Computed values

ScAsO3 in R3m by PBEsol → m_e* 1.08 m_0
SiNH₆F in No. 160, at 2 GPa by rev-vdW-DF2 → theoretical E_g (direct) 4.874 eV
TaSe₂ (tantalum(IV) selenide) in No. 160, at 6 GPa by HSE06+D3(BJ) → incompressibility 97 GPa; vs measured: TaSe2 (phase not stated) at ambient pressure: bulk modulus 44 GPa
Zr₃W₂ in No. 139, -1.6% uniaxial strain along [001] by HSE06 → density of electronic states g(E) within roughly 0.2 eV on either side of the Fermi level 0.901 states/eV per atom, ΔE vs. the undeformed cell 1.459 meV atom⁻¹, uniaxial stress (+ tensile, − compressive) -1.125 GPa
ZrGa2-type TiAl₂ by revTPSS → R(589 nm) 56.33 %, n(589 nm) 3.129, extinction coefficient κ (λ = 589 nm) 3.408, n(193 nm) 1.230, extinction coefficient κ (λ = 193 nm) 3.165
TaMo₆ in No. 139 by WC → theoretical bandgap 0.00 eV
Pb₂Cr₃As₂O₂ in No. 119, -1% biaxial strain in the (001) plane by PBEsol → lattice parameter a 3.876 angstrom, cell length c 19.73 angstrom, theoretical density 8.430 g/cm³, mean nearest-neighbour distance 2.321 angstrom, shortest Pb nearest-neighbour distance 2.609 angstrom, maximum first-shell Pb–neighbour separation r_max 2.799 angstrom
V₅CoSi₂ in No. 115 by RPA@r2SCAN → formation energy -0.43 eV atom⁻¹